{"compound": "LaCo2BP", "space_group": "I4mm", "system": "neutral P vacancy, 25-atom cell", "method": "PBEsol+DMFT", "maximum PM-phase persistent d-shell moment [Bohr magnetons]": 0.146, "largest equal-time local magnetic moment of any d shell [Bohr magnetons]": 1.426}